B3LYP-D4/C-PCM gives the second transition state in the aqueous cleavage of the Ge-Ge bond of Ge(OH)F2-GeH3 (a cluster model of germanium) by F⁻ (3 further explicit waters, etchant at 1 mol/L, associative path; at this point: Ge-Ge breaks) an internuclear distance of the scissile Ge–Ge bond to the leaving group of 3.572 Å and an imaginary frequency magnitude of 93 cm^-1.